Formula & Method & Remark & ion-clamped dielectric constant & Static permittivity ε$_{s}$ \\
\hline
glassy As–Te–Se (37 at.% As, 40 at.% Te and 23 at.% Se) & r2SCAN+rVV10 & a learned potential made the glass & 13.4 & 22.1 \\
amorphous Hf54Si25Al21 oxynitride with 30% N & r2SCAN+rVV10 & a learned potential made the glass & 4.34 & 16.3 \\
glassy gallium tin oxide (Sn/(Ga+Sn) = 0.22) & r2SCAN+rVV10 & a learned potential made the glass & 3.78 & 12.8 \\
amorphous Hf51Zr29Lu12Si8 oxynitride with 29% N & r2SCAN+rVV10 & a learned potential made the glass & 5.14 & 23.3 \\
glassy hafnium titanium oxide (Hf$_{0.59}$Ti$_{0.41}$O$_{2}$) & r2SCAN+rVV10 & a learned potential made the glass & 4.86 & 23.5 \\
glassy silicon boron lithium oxide (B/(Si+B+Li) = 0.26, Li/(Si+B+Li) = 0.12) & r2SCAN+rVV10 & a learned potential made the glass & 2.28 & 4.56 \\
glassy germanium titanium niobium hafnium oxide (Ti/(Ge+Ti+Nb+Hf) = 0.27, Nb/(Ge+Ti+Nb+Hf) = 0.19, Hf/(Ge+Ti+Nb+Hf) = 0.12) & r2SCAN+rVV10 & a learned potential made the glass & 3.89 & 13.6 \\
glassy tantalum tungsten oxide (W/(Ta+W) = 0.28) & r2SCAN+rVV10 & a learned potential made the glass & 4.03 & 18.9 \\